HSE06 predicts that Mg$_{4}$CuTl (No. 97) has a wavenumber of the lowest-lying optical phonon at the Brillouin zone centre (negative if imaginary) of 65.61 cm^-1.
PBEsol gives Al$_{5}$P$_{3}$Sb$_{2}$ (No. 160) a wavenumber of the lowest-lying optical phonon at the Brillouin zone centre (negative if imaginary) of 40.45 cm^-1.
r²SCAN+D3(BJ) predicts that BFCl$_{2}$ (No. 63) (1.5 GPa) has a wavenumber of the lowest-lying optical phonon at the Brillouin zone centre (negative if imaginary) of 46.68 cm^-1.
r2SCAN predicts that HfAu$_{2}$Cu (No. 123) has a wavenumber of the lowest-lying optical phonon at the Brillouin zone centre (negative if imaginary) of 74.65 cm^-1.
GFN1-xTB (tight binding) gives In$_{3}$Al$_{2}$As$_{4}$Sb (No. 160) a wavenumber of the lowest-lying optical phonon at the Brillouin zone centre (negative if imaginary) of -37.99 cm^-1.
r2SCAN gives V4Pt (R-3m) a wavenumber of the lowest-lying optical phonon at the Brillouin zone centre (negative if imaginary) of 153.6 cm^-1.
r2SCAN gives L12 Pt$_{3}$Pd (lattice parameters set to Pt$_{3}$Ag values) a wavenumber of the lowest-lying optical phonon at the Brillouin zone centre (negative if imaginary) of 112.5 cm^-1, an electron-phonon coupling strength λ of 0.590 and an average distance an electron travels between collisions at room temperature of 5.023 nm.
r2SCAN predicts that Cd$_{2}$Zn$_{2}$S$_{3}$Te (No. 38) (4 GPa) has a wavenumber of the lowest-lying optical phonon at the Brillouin zone centre (negative if imaginary) of 24.39 cm^-1.
PET-OMAD-S (machine-learned potential) gives Zr$_{2}$Nb$_{2}$CN$_{3}$ (No. 99) a wavenumber of the lowest-lying optical phonon at the Brillouin zone centre (negative if imaginary) of 113.8 cm^-1.
HSE06 predicts that CaNi$_{4}$GeP$_{2}$ (No. 123) has a wavenumber of the lowest-lying optical phonon at the Brillouin zone centre (negative if imaginary) of 114.3 cm^-1.
r2SCAN predicts that CsCl-type CoGa (uniaxial strain ε = -1% along [001]) has a wavenumber of the lowest-lying optical phonon at the Brillouin zone centre (negative if imaginary) of 245.0 cm^-1.
MACE-MPA-0 (machine-learned potential) predicts that Y$_{2}$ScInN$_{4}$ (No. 123) (ε$_{biax}$ = +1.5% in the (001) plane) has a wavenumber of the lowest-lying optical phonon at the Brillouin zone centre (negative if imaginary) of -165.9 cm^-1.
LDA predicts that LaPtSbO$_{6}$ (No. 149) has a wavenumber of the lowest-lying optical phonon at the Brillouin zone centre (negative if imaginary) of 120.8 cm^-1, a one-third of the trace of the high-frequency dielectric tensor of 4.951, a long-wavelength refractive index n$_{∞}$ averaged over polarisation directions of 2.225 and a linear birefringence (e-ray index minus o-ray index) of -0.224.
PET-OMat-S (machine-learned potential) gives NiAuBi2 (P-3m1) a wavenumber of the lowest-lying optical phonon at the Brillouin zone centre (negative if imaginary) of 74.70 cm^-1.
HSE06 gives Zn3Mg2STe4 (R3m) a wavenumber of the lowest-lying optical phonon at the Brillouin zone centre (negative if imaginary) of 28.06 cm^-1.
r2SCAN predicts that rhombohedral Ni$_{3}$C ((0001) in-plane biaxial strain of +2.4%, no out-of-plane cell relaxation) has a wavenumber of the lowest-lying optical phonon at the Brillouin zone centre (negative if imaginary) of 124.9 cm^-1.